Computed values

We ran WC on MgZnO2 (space group Cmmm) (-0.5% biaxial strain in the (001) plane) and found that its volume is 12.4 Å³/atom.
We ran r2SCAN+rVV10 on Br4OTlW (space group C2/m) and found that its volume is 25.9 Å³/atom.
When AlCaGaSe4 (space group Cmcm) is calculated with r2SCAN+rVV10, the volume is 26.0 Å³/atom.
When BeMg3SeTeS2 (space group Cm) is calculated with PBEsol, the volume is 23.4 Å³/atom.
We ran PBEsol on CdSn2Se3 (space group P-3m1) and found that its volume is 24.9 Å³/atom.
When PbFCl-type LaSeF (space group P4/nmm) is calculated with r2SCAN+D3(BJ), the volume is 20.4 Å³/atom.
When barium hexafluorotitanate (space group R-3m) is calculated with r2SCAN+SOC, the volume is 14.3 Å³/atom.
We ran HSE06 on HfMoCu (space group P4/nmm) and found that its volume is 16.2 Å³/atom.
When MoWGe4 (space group Cmmm) (at 6 GPa) is calculated with r2SCAN, the volume is 14.6 Å³/atom.
We ran LDA+U on Ag2GaGeSr (space group I4mm) and found that its volume is 20.2 Å³/atom.
We ran MACE-MPA-0 (machine-learned potential) on Co2LiSi (space group Fm-3m) and found that its volume is 10.3 Å³/atom.
We ran r2SCAN on AlBNP (space group P3m1) (biaxially strained by -0.75% in the (0001) plane) and found that its volume is 11.3 Å³/atom.
We ran HISS on Mn2N (space group P63/mmc) (at 6 GPa) and found that its volume is 8.4 Å³/atom.
We ran r2SCAN on Tl2GeClBr3 (space group Immm) and found that its volume is 33.2 Å³/atom.
When O8SbV2Y (space group P2) is calculated with HSE06, the volume is 15.0 Å³/atom.
We ran HSE12s on MgBeZnTe3 (space group Imm2) and found that its volume is 28.1 Å³/atom.
When Ga4AlPN3Sb (space group Cm) is calculated with PBEsol, the volume is 15.3 Å³/atom.
When Hf3TaN4 (space group Pmm2) is calculated with r2SCAN, the volume is 11.3 Å³/atom.
We ran SCAN+rVV10 on ordered Ta0.5Nb0.5PtS3Se (space group Cm) and found that its volume is 19.4 Å³/atom.
When CdHf4Rh (space group P4/mmm) is calculated with SG4, the volume is 19.7 Å³/atom.
When La3O2Pb (space group Fmmm) is calculated with PBEsol, the volume is 23.1 Å³/atom.
We ran r2SCAN+D3(BJ) on LiNaSe (space group F-43m) and found that its volume is 21.8 Å³/atom.
We ran r2SCAN+D3(BJ) on lithium thiophosphate (space group I-42m) and found that its volume is 19.0 Å³/atom.
We ran PET-OMat-S (machine-learned potential) on Ge3HfO8 (space group Cmmm) and found that its volume is 10.5 Å³/atom.